Calculated properties

Li2Si3O7 (space group Pbcm, no. 57), +1.6% [100] uniaxial strain, lateral dimensions fixed by PBEsol (remark: doubtful) => hole effective mass (harmonic mean over directions) 4.343 mₑ
SbNi2GaO6 (space group R3, no. 146) by HSE06 (remark: doubtful) => hole effective mass (harmonic mean over directions) 3.284 mₑ
Al2AgAsSe2 (space group I-4m2, no. 119) by PBEsol => hole effective mass (harmonic mean over directions) 0.280 mₑ, arithmetic mean of the Voigt and Reuss shear moduli 22.64 GPa, aggregate Young's modulus Y (VRH) 60.84 GPa, stiffness matrix element C11 105.3 GPa, stiffness matrix element C12 33.28 GPa
cubic SnK2Br6 by SCAN (remark: doubtful) => hole effective mass (harmonic mean over directions) 1.132 mₑ
K2NiF4-type Ca2SiO4 (space group I4/mmm), at 4 GPa by rMS-RPBEl => hole effective mass (harmonic mean over directions) 1.081 mₑ
pyrochlore Pt2Lu2O7, (111) plane strained biaxially by -1.2% by r2SCAN => hole effective mass (harmonic mean over directions) 1.409 mₑ, median optical transition energy 5.899 eV, total energy per atom referenced to zero strain 4.797 meV atom⁻¹, mean biaxial stress (tension positive) -4.962 GPa
C6H14N8NiO2 (space group P21/c), at 2 GPa by rVV10 (remark: doubtful) => hole effective mass (harmonic mean over directions) 4.455 mₑ
AuAgAl2O4 (space group P-6m2, no. 187) by AK13 => hole effective mass (harmonic mean over directions) 0.562 mₑ
ilmenite-type ZnTiO3 (space group R-3) by PBEsol => hole effective mass (harmonic mean over directions) 1.401 mₑ
Cd4PbSe5 (space group Imm2, no. 44) by mBJ => hole effective mass (harmonic mean over directions) 2.155 mₑ
IBrCl2 (space group P-1, no. 2) by rVV10 => hole effective mass (harmonic mean over directions) 2.450 mₑ, arithmetic mean of the Voigt and Reuss shear moduli 6.18 GPa, aggregate Young's modulus Y (VRH) 16.24 GPa, Poisson's ratio (Voigt–Reuss–Hill average) 0.313
CdI2-type SiS2 by r2SCAN => hole effective mass (harmonic mean over directions) 0.476 mₑ
C18H10Cl2O2Se2 (space group P-1), at 4 GPa by r²SCAN+D3(BJ) (remark: doubtful) => hole effective mass (harmonic mean over directions) 4.049 mₑ
ZnMg5S4Te2 (space group P3m1, no. 156) by PBEsol => hole effective mass (harmonic mean over directions) 0.444 mₑ, arithmetic mean of the Voigt and Reuss shear moduli 13.81 GPa, aggregate Young's modulus Y (VRH) 37.92 GPa, stiffness matrix element C11 71.76 GPa, stiffness matrix element C12 39.44 GPa
GeSSe (space group I212121) by r2SCAN (remark: doubtful) => hole effective mass (harmonic mean over directions) 1.312 mₑ
RhTeBr (space group P3m1) by vdW-DF2 => hole effective mass (harmonic mean over directions) 1.039 mₑ, arithmetic mean of the Voigt and Reuss shear moduli 13.59 GPa, aggregate Young's modulus Y (VRH) 35.14 GPa, stiffness matrix element C11 81.24 GPa, stiffness matrix element C12 26.63 GPa
Rb4O8ICl3 (space group Imm2, no. 44) by HLE16 => hole effective mass (harmonic mean over directions) 2.973 mₑ
chalcopyrite AlCuS2, (001) plane strained biaxially by -0.5% by PBEsol => hole effective mass (harmonic mean over directions) 0.654 mₑ, total energy per atom referenced to zero strain 0.311 meV atom⁻¹, mean biaxial stress (tension positive) -0.493 GPa; vs expt.: unstrained AlCuS2 (I-42d): hole mass = 1.1 m_e (single crystal, heavy holes, topmost valence band V1, from exciton translation mass 1.0-1.3, exciton reflectivity analysis)
double perovskite WNiSr2O6 (space group I4/m, no. 87) by mBJ (remark: doubtful) => hole effective mass (harmonic mean over directions) 0.787 mₑ
Cu2TlCsBr4 (space group I222, no. 23) by LDA => hole effective mass (harmonic mean over directions) 2.412 mₑ
K2SnH5F (space group I4mm) by SCAN => hole effective mass (harmonic mean over directions) 0.886 mₑ
InSbS3 (space group Cmc2_1, no. 36) by r²SCAN+D3(BJ) => hole effective mass (harmonic mean over directions) 0.555 mₑ
Al2Te3 (space group Imm2, no. 44) by TASK => hole effective mass (harmonic mean over directions) 0.733 mₑ
chloranil (C6Cl4O2), (001) plane strained biaxially by -0.75% by HSE06+D3 (remark: doubtful) => hole effective mass (harmonic mean over directions) 2.868 mₑ
TlLa2NaSe4 (space group P2/m, no. 10) by r2SCAN => hole effective mass (harmonic mean over directions) 0.368 mₑ
AuLaCaSSe2 (space group Cmcm, no. 63), pressure: 8 GPa by r2SCAN => hole effective mass (harmonic mean over directions) 0.780 mₑ
GeSb2Te4, sheet, +2% uniaxial strain along a shortest lattice vector, other dimensions held by PBEsol (remark: doubtful: the gap is so narrow that the bands may be inverted) => hole effective mass (harmonic mean over directions) 0.226 mₑ
Sn2MgPbSeS3 (space group Cm, no. 8) by LDA => hole effective mass (harmonic mean over directions) 0.178 mₑ
ordered PbS0.5Se0.5 (space group P3m1, no. 156) by PBEsol => hole effective mass (harmonic mean over directions) 0.301 mₑ
C11H13ClN2O (space group P-1), +1.5% uniaxial strain along [100] by r²SCAN+D4 (remark: doubtful) => hole effective mass (harmonic mean over directions) 5.351 mₑ
Zn7PbO8 (space group P3m1, no. 156) by PBEsol => hole effective mass (harmonic mean over directions) 2.309 mₑ
Mo2S2SeTe (space group P3m1), -3% biaxial strain in the (0001) plane by rev-vdW-DF2 => hole effective mass (harmonic mean over directions) 1.703 mₑ, total energy per atom referenced to zero strain 27.61 meV atom⁻¹, mean biaxial stress (tension positive) -7.549 GPa